DFT results

Pb2(BO3)I (space group P321)
functional: r2SCAN+rVV10
ρ: 6.41 g/cm3
energy relative to competing phases: -10 meV atom⁻¹
energy of cohesion: 4.94 eV/atom

Ca2ScAsO6 (space group C2/m)
functional: r2SCAN
optical permittivity ε_opt: 4.00
minimum optical phonon frequency at q = 0: 69 cm-1
maximum phonon frequency ω_max at Γ (with NAC): 805 cm-1
average frequency ω_avg of the polar lattice vibrations: 205 cm-1

ordered Hg0.5Zn0.5Cl2 (space group I-4)
functional: r2SCAN+rVV10
atomic volume: 26.2 Å³ per atom

BaMgGeS4 (space group I-4)
functional: r2SCAN
average electron effective mass: 0.54 m₀

ZrTi3Hg5 (space group I4mm)
functional: PBEsol
remark: the magnetic order is undecided
site magnetic moment (max.): 0.59 μ_B
magnetization: 0.00 T
magnitude of the spin polarization at the Fermi level: 0.0 %
energy change from FM to the most stable non-FM ordering: -2 meV per magnetic atom

LuCd3 (space group Cmcm)
functional: r2SCAN
magnetic moment: 0.00 μ_B/atom

BST50 (BaSrTi2O6) (space group Fm-3m)
functional: r2SCAN
ρ: 5.60 g/cm3
energy relative to competing phases: 12 meV atom⁻¹
energy of cohesion: 6.44 eV/atom

Sr2Pb2TeBr6 (space group Imm2)
functional: HSE06+D3
E_form: -1.61 eV/atom

Zr2CTe (space group P63/mmc)
functional: r2SCAN
ρ: 7.33 g/cm3
energy relative to competing phases: -29 meV atom⁻¹
energy of cohesion: 6.37 eV/atom
density of states at the Fermi level: 0.21 per eV per atom

sodium sulfite (Na2SO3) (space group P-3)
functional: HSE06
calculated band-gap energy: 6.44 eV

strontium hydride (SrH2) (space group Fm-3m)
functional: r2SCAN
magnetic moment: 0.00 μ_B/atom

cubic K2Sn2O3
functional: evGW0 from PBE
smallest direct gap from eigenvalue self-consistent GW0: 2.44 eV

NdTiNbO6 (space group P21/c)
functional: r2SCAN
ρ: 5.71 g/cm3
energy relative to competing phases: 17 meV atom⁻¹

LiAt (space group Fm-3m)
functional: HSE06
calculated smallest valence-to-conduction band separation at the same k-point: 3.68 eV

tetragonal mercuric oxide
functional: rev-vdW-DF2
ρ: 12.35 g/cm3
energy relative to competing phases: 144 meV atom⁻¹
density of states at the Fermi level: 0.33 per eV per atom
measured: HgO (montroydite, orthorhombic, Pnma): density 11.1 g/cm³ (277 K)

Lu2CI2 (space group P-3m1)
functional: r2SCAN+D4
atomic volume: 25.6 Å³ per atom

LiPdSb (space group F-43m)
functional: r2SCAN, for the best-conducting or the mean polarisation
remark: above a zero of ε1 at 3.33 eV that is too damped to count
lowest plasmon energy (best-conducting or mean polarization): 14.85 eV

ThSiS (space group I4/mmm)
functional: r2SCAN+rVV10
atomic volume: 21.7 Å³ per atom

PdGaO2 (space group R-3m)
functional: r2SCAN
E_form: -1.43 eV/atom

Cs2O2 (space group Immm)
functional: G0W0 from r2SCAN
minimum direct gap from r²SCAN-based G₀W₀: 3.90 eV
r2SCAN-based G0W0 direct–fundamental gap difference: 0.04 eV

Au3TaTe4 (space group P-43m)
functional: PBEsol, of the electrons alone, at long wavelengths
refractive index n: 3.269
optical anisotropy Δn: 0.000

Rh3S8 (space group R-3)
functional: r2SCAN
R at 633 nm: 46 %
quasi-static Q_LSPR (−ε1/ε2) at 633 nm: 0.00
polarization contrast in reflectance at 633 nm: 10 points

SrAlGeH (space group P3m1)
functional: r2SCAN
ρ: 4.02 g/cm3
energy relative to competing phases: -60 meV atom⁻¹
energy of cohesion: 3.51 eV/atom

WOCl4 (space group I4)
functional: HSE06 with spin-orbit coupling
fraction of the CBM spin texture along a single axis (HSE06): 49 %
CB-edge spin splitting Δc from HSE06: 10 meV
energy gap Eg from the HSE06 hybrid functional with spin–orbit interaction: 2.86 eV
spin splitting at the top of the valence band with the HSE06 hybrid functional: 16 meV
linear spin-splitting coefficient at the conduction band minimum (HSE06): 0.16 eV Å
overall weight of one spin axis in the CB-edge spin texture with the HSE06 hybrid functional: 49 %